When Hf2Se5 (space group #11) is calculated with r²SCAN+rVV10, the exfoliation energy is 22.4 meV/Å².
We ran r²SCAN+rVV10 on SbTeI (space group #156) (orbitals: I Sb Te) and found that its exfoliation energy is 17.0 meV/Å², its share of I s at the top of a free layer's filled states is 0.00 %, its share of I p at the top of a free layer's filled states is 33 %, its share of Sb s at the top of a free layer's filled states is 16 %, its share of Sb p at the top of a free layer's filled states is 4 % and its share of Te s at the top of a free layer's filled states is 0.00 %.